Calculated properties

compound & space group & method & bulk modulus B [GPa] \\
\hline
HoNiGa₂ & Cmcm, #63 & DFT-r2SCAN & 105 \\
Zr₂Fe₃Ga & P6₃/mmc, #194 & DFT-r2SCAN & 134 \\
Ba3Pd4Bi2 & C2/m & r2SCAN+rVV10 & 56 \\
YbCd₂Sb₂ & P3̄m1, #164 & r2SCAN+rVV10 & 49 \\
CaLaRu₂Sn₂ & P4mm, #99 & DFT-r2SCAN & 69 \\
CoSbS₂ & R3̄m, #166 & DFT-r2SCAN & 95 \\
Y₆Se₅S & C2/m, #12 & DFT-r2SCAN & 80 \\
La₃Rh₄Zn₄ & Immm, #71 & DFT-r2SCAN & 100 \\
CaIrZnGa & Cmc2₁, #36 & DFT-r2SCAN & 60 \\
BaMgZn2 & Pnma & DFT-r2SCAN & 33 \\
SrCa₂Au₄ & Immm, #71 & DFT-r2SCAN & 55 \\
NbVCTe₂ & P3m1, #156 & r2SCAN+rVV10 & 62 \\